Relaxed structures from a DFT study of a free-standing (011) film of 8 cation layers cut from non-polar orthorhombic (Pbcn) Hf0.5Zr0.5O2; indexed on a 4.9 × 5.7 × 5.2 Å cell, Hf and Zr in alternate planes, with 2 H2O taken up on each face per 38 Å² cell

They can include metastable forms, forms that only their symmetry keeps from distorting, and reference structures, such as a clean host or a free molecule. Many lattices were held, and may come from another functional. Learned potentials proposed many of the starting structures, and made any amorphous part.

A film (8 H, 8 Hf, 36 O and 8 Zr atoms), relaxed in r2SCAN+rVV10:
60
Lattice="4.9491 0 0 0 7.7174 0 0 0 32" pbc="T T F"
H 3.507 5.528 7.019
H 0.605 2.776 7.071
O 0.58 1.858 7.356
O 3.838 5.144 7.831
H 3.367 3.417 8.349
H 1.99 7.314 8.349
O 1.075 7.27 8.648
O 3.436 2.773 9.081
Hf 0.027 1.418 9.183
Zr 4.93 5.643 9.449
O 1.085 4.014 9.498
O 3.754 7.571 9.711
O 1.379 1.548 10.622
Hf 2.416 3.414 10.874
O 3.711 5.01 11.018
O 1.083 6.274 11.264
Zr 2.528 7.706 11.362
O 3.704 1.906 11.622
O 1.125 3.677 12.424
Hf 4.942 5.456 12.814
O 3.669 7.056 12.949
O 1.425 0.658 13.164
Zr 0.004 2.111 13.237
O 3.798 3.965 13.65
O 1.347 5.776 14.291
Hf 2.489 7.577 14.721
O 3.82 1.397 14.84
O 1.097 2.744 15.062
Zr 2.472 4.226 15.179
O 3.617 6.075 15.57
O 1.136 0.154 16.199
Hf 4.944 1.958 16.615
O 3.609 3.486 16.756
O 1.38 4.839 16.983
Zr 0.009 6.334 17.074
O 3.829 0.463 17.51
O 1.351 2.257 18.102
Hf 2.475 4.064 18.554
O 3.855 5.57 18.658
O 1.156 6.919 18.866
Zr 2.476 0.75 19.01
O 3.598 2.57 19.409
O 1.187 4.324 20.117
Hf 0.052 6.172 20.414
O 3.609 7.668 20.604
O 1.287 1.28 20.8
Zr 4.86 2.79 21
O 3.845 4.71 21.252
O 1.34 6.409 21.979
Hf 2.453 0.549 22.343
O 3.521 2.225 22.39
Zr 2.483 4.837 22.688
O 0.923 3.523 22.805
O 3.525 6.758 23.327
H 0.933 2.767 23.444
O 1.249 1.117 23.851
H 0.458 0.651 24.13
H 3.741 6.561 24.244
O 3.012 4.55 24.578
H 3.057 3.68 24.981

A film (8 H, 8 Hf, 36 O and 8 Zr atoms), relaxed in r2SCAN+rVV10:
60
Lattice="4.9491 0 0 0 7.7174 0 0 0 31.5" pbc="T T F"
H 4.29 6.163 6.98
H 0.361 2.871 7.232
O 0.573 2.074 7.725
O 4.385 5.685 7.803
H 2.779 3.228 8.452
H 2.023 0.016 8.587
O 3.224 3.022 9.279
O 1.378 7.656 9.299
Hf 4.938 1.878 9.612
Zr 0.037 5.93 9.676
O 3.922 0.127 9.913
O 0.864 4.06 9.921
O 3.571 5.423 11.054
O 1.289 1.822 11.173
Hf 2.439 3.729 11.204
Zr 2.468 0.123 11.379
O 3.744 2.156 11.55
O 1.08 6.329 11.525
O 1.205 3.905 12.835
O 3.718 7.389 12.937
Hf 4.843 5.704 13.082
Zr 0.109 2.15 13.162
O 1.392 0.595 13.344
O 3.701 4.046 13.34
O 1.28 5.896 14.579
O 3.763 1.66 14.71
Hf 2.613 7.716 14.826
Zr 2.395 4.157 14.93
O 1.104 2.633 15.087
O 3.746 6.01 15.1
O 1.216 0.18 16.356
O 3.678 3.653 16.485
Hf 4.836 2.001 16.591
Zr 0.114 6.157 16.701
O 3.701 0.289 16.881
O 1.404 4.646 16.862
O 1.331 2.187 18.053
O 3.808 5.658 18.236
Zr 2.377 0.479 18.439
Hf 2.611 3.998 18.37
O 1.159 6.619 18.633
O 3.763 2.284 18.652
O 1.204 4.068 19.927
O 3.639 7.65 20.041
Hf 4.9 6.017 20.13
O 3.689 4.358 20.329
Zr 4.875 2.444 20.376
O 1.201 0.89 20.482
O 1.455 6.13 21.555
O 3.334 2.147 21.684
Hf 2.544 0.25 21.832
Zr 2.438 4.349 21.942
O 3.871 6.247 22.201
O 0.681 3.295 22.301
H 4.518 6.181 22.911
H 0.187 3.134 23.112
O 1.971 0.486 23.706
O 3.055 4.153 23.833
H 2.826 3.352 24.316
H 1.872 7.714 24.52

A film (8 H, 8 Hf, 36 O and 8 Zr atoms), relaxed in r2SCAN+rVV10:
60
Lattice="4.9491 0 0 0 7.7174 0 0 0 31.5" pbc="T T F"
H 4.387 6.155 6.976
H 0.367 2.895 7.288
O 0.591 2.091 7.765
O 4.437 5.685 7.808
H 2.714 3.151 8.486
H 2.002 0.016 8.61
O 3.209 3.014 9.3
O 1.362 7.656 9.326
Hf 4.925 1.871 9.642
Zr 0.023 5.923 9.699
O 3.905 0.12 9.932
O 0.841 4.048 9.959
O 3.547 5.42 11.069
O 1.275 1.812 11.204
Hf 2.427 3.721 11.229
Zr 2.457 0.112 11.403
O 1.062 6.324 11.547
O 3.73 2.145 11.579
O 1.197 3.897 12.863
O 3.703 7.377 12.964
Hf 4.835 5.699 13.11
Zr 0.099 2.142 13.189
O 1.375 0.583 13.373
O 3.692 4.042 13.362
O 1.271 5.886 14.607
O 3.748 1.654 14.735
Hf 2.602 7.708 14.854
Zr 2.387 4.146 14.956
O 1.092 2.625 15.115
O 3.736 6.002 15.128
O 1.205 0.171 16.385
O 3.667 3.645 16.513
Hf 4.825 1.993 16.618
Zr 0.104 6.147 16.73
O 3.69 0.282 16.909
O 1.394 4.637 16.889
O 1.316 2.18 18.082
O 3.799 5.648 18.265
Hf 2.597 3.992 18.4
Zr 2.364 0.472 18.468
O 3.748 2.277 18.682
O 1.151 6.608 18.662
O 1.192 4.059 19.957
O 3.631 7.644 20.067
Hf 4.888 6.009 20.159
Zr 4.863 2.435 20.403
O 3.678 4.35 20.362
O 1.195 0.884 20.505
O 1.445 6.121 21.583
O 3.329 2.137 21.721
Hf 2.532 0.244 21.86
Zr 2.427 4.343 21.976
O 3.861 6.245 22.231
O 0.673 3.283 22.326
H 4.512 6.179 22.939
H 0.228 3.054 23.147
O 1.924 0.49 23.724
O 3.012 4.169 23.876
H 2.798 3.373 24.373
H 1.803 7.698 24.524

A film (8 H, 8 Hf, 36 O and 8 Zr atoms), relaxed in r2SCAN+rVV10:
60
Lattice="4.9491 0 0 0 7.7174 0 0 0 31.8" pbc="T T F"
H 0.115 5.88 6.987
H 0.382 3.156 7.606
O 4.859 5.474 7.829
O 0.62 2.289 7.962
H 1.865 0.047 8.626
H 2.476 2.836 8.616
O 3.042 2.838 9.406
O 1.256 7.693 9.369
Hf 4.889 1.859 9.789
Zr 4.874 5.848 9.775
O 3.832 0.081 9.871
O 0.6 3.932 10.277
O 3.087 5.47 10.659
Hf 2.4 3.673 11.315
Zr 2.441 7.702 11.307
O 1.211 1.675 11.457
O 0.774 6.421 11.622
O 3.676 2.035 11.658
O 1.225 3.91 13.003
O 3.283 7.102 13.034
O 3.712 4.215 13.217
Zr 0.02 2.144 13.29
Hf 0.003 5.893 13.425
O 0.773 0.282 13.852
O 3.194 1.852 14.389
Zr 2.468 3.955 14.854
Hf 2.529 0.002 14.952
O 1.303 5.717 15.03
O 0.742 2.777 15.22
O 3.763 6.003 15.248
O 1.28 0.221 16.599
O 3.249 3.422 16.653
O 3.77 0.508 16.81
Zr 0.069 6.179 16.902
Hf 0 2.24 17.016
O 0.755 4.324 17.471
O 3.226 5.894 17.981
Zr 2.496 0.3 18.438
O 1.273 2.012 18.632
Hf 2.517 4.045 18.567
O 3.735 2.312 18.844
O 0.802 6.816 18.839
O 1.229 4.2 20.199
O 3.316 7.475 20.235
O 3.714 4.552 20.374
Zr 4.927 2.513 20.532
Hf 0.016 6.197 20.572
O 0.674 0.707 21.196
O 3.1 2.239 21.567
O 1.434 6.134 21.993
Hf 2.457 0.323 22.056
Zr 2.472 4.332 22.093
O 0.556 3.412 22.448
O 3.818 6.27 22.491
H 4.449 6.229 23.218
H 0.096 3.267 23.286
O 3.045 3.85 23.939
O 2.416 0.771 23.987
H 2.835 2.958 24.255
H 2.509 0.296 24.813
